Computed values

- gaseous Cu(acac)2, from the crystal with space group P21/c, 2 formula units per primitive cell: r²SCAN on an unrelaxed geometry taken from a crystal energy of the S = 3/2 state relative to the S = 1/2 state 288 kJ/mol
- gaseous Cu(C14H28N3OS)2 (C14H28N3OS has SMILES CC(C)N(C(=O)N=C([S-])N(C(C)C)C(C)C)C(C)C), from the crystal with space group P-1, 1 formula unit per primitive cell: r²SCAN on an unrelaxed geometry taken from a crystal energy of the S = 3/2 state relative to the S = 1/2 state 353 kJ/mol
- gaseous V(acac)2O, from the crystal with space group P-1, 2 formula units per primitive cell: r²SCAN on an unrelaxed geometry taken from a crystal energy of the S = 3/2 state relative to the S = 1/2 state 285 kJ/mol